{"compound": "Si(100)-(2×1), with one Cl on each dimer atom", "system": "etch step Cl(g) → Cl (on its neighbour Si), with the surface's Ge-Si (the named bond) parted (the first reaction of Cl• near the Ge-Si dimer bond of (*Si)2(*SiCl)GeCl; Ge in place of the reacting Si atom), 1.18 nm² cell", "method": "RPBE//r²SCAN+rVV10", "remark": "not checked against measurements; without the halogen atom's spin-orbit coupling", "adsorption energy before reaction (negative if bound) [eV]": -0.13}
{"compound": "gaseous AlMe(NH2)⁺", "system": "singlet, cation of: amido(methyl)aluminium", "method": "ωB97X-D3(BJ)", "Hirshfeld partial charge on aluminum [e]": 0.99, "methyl ligand charge (Hirshfeld) [e]": 0.04, "stockholder (Hirshfeld) charge on the amido ligand [e]": -0.03}
{"compound": "wurtzite gallium mononitride", "system": "N_i-N_i, charge +2, atom: N with 2 N at 1.29 to 1.37 Å and 1 Ga at 1.93 Å, part of the defect", "method": "r²SCAN ΔSCF", "remark": "such values missed their lab check", "initial-state N 1s binding-energy shift with respect to the pristine crystal [eV]": 4.78}
{"compound": "Ir(111) substrate with a pseudomorphic W coating", "method": "r²SCAN+rVV10", "minimum principal in-plane strain of the film relative to its bulk bcc (110) plane (tension positive) [%]": -14.3, "upper principal value of the misfit strain tensor, reference own bcc (110) (tension positive) [%]": 5.0, "biaxial misfit strain relative to fcc (111) at equal atomic volume (tensile positive) [%]": -3.7}
{"compound": "uncovered (0001) face of ruthenium", "system": "Cl atom (bonded to 3 Ru of the surface) of the adsorbed product of the step WCl5 → WCl4* + Cl*, surface concentration Γ = 0.99 nm⁻²", "method": "r²SCAN ΔSCF on r²SCAN+rVV10 geometries", "remark": "its lab check passed, but had no case like this; the product may have lower forms", "Cl 2p3/2 XPS peak position on a Fermi-referenced binding-energy scale calibrated with one measured line [eV]": 198.84}
{"compound": "gas-phase dissociative electron attachment e⁻ + GeCl3(OMe) → GeCl3 + OCH3⁻", "method": "PBE0-D3(BJ)//ωB97X-D3(BJ)", "remark": "not checked against measurements", "thermodynamic threshold (T = 0 K) [eV]": 2.02}
{"compound": "dissociation step *cyclo[C(CH2CH3)(SiCl3)CHCHCHCH] → *C5H4Et + *SiCl3 on RuSi(110) (CsCl prototype, Ru/Si-terminated)", "method": "RPBE//rev-vdW-DF2", "remark": "a much lower path may exist", "saddle-point energy with respect to the gaseous reactant [eV]": 2.39}
{"compound": "fluorinated (-111)-oriented slab of monoclinic HfO2 with 18.3 × 10¹⁴ fluorine atoms per cm²", "system": "reaction Hf* + 4 F* + PMe3(g) → Hf vacancy + HfF4(PMe3)(g) at a top Hf atom (originally bonded to already come out onto the surface, 6.3 Å from its site, and has 6 F), rebuilt surface, 1.31 nm² simulation cell", "method": "HSE06-D3(BJ)//r²SCAN+rVV10", "remark": "not checked against measurements; the surface has many rebuilt forms, and lower ones may exist; the surface is metastable, as it has a lower form", "overall reaction energy, normalised to the number of atoms removed [eV]": 1.67}